Compound & System & Method & Remark & Zr 3d5/2 binding energy shift relative to the substrate peak [eV] \\
\hline
surface-hydroxylated m-ZrO$_2$(001) (7.5 OH_br/nm²) & surface Zr atom (bonded to 6 O, and to N of the adsorbate; 1.0 Å below the adsorbate-free surface's top heavy atom) beside the adsorbed product of the step O-H* + ZrCp(NMe2)3 → O-Zr(C5H5)(NMe2)2* + HNMe2, 0.93 nm⁻² coverage & HSE06 ΔSCF on r2SCAN+rVV10 geometries & its lab check passed, but had no case like this; the product may have lower forms; less sure for a transition metal in a compound & -0.08 \\